DFT results

Task: estimate the r2SCAN+U+rVV10 shifted to the HSE06 gap result for Fr2MoCl6 (space group Fm-3m).
Answer: long-wavelength refractive index 1.92, ε_inf 3.69, real refractive index (589 nm) 1.98, energy at which direct absorption first reaches 1 per micrometre 1.66 eV, calculated onset energy in excess of the band gap Eg 0.13 eV and energy at which direct absorption first reaches 10 per micrometre 3.02 eV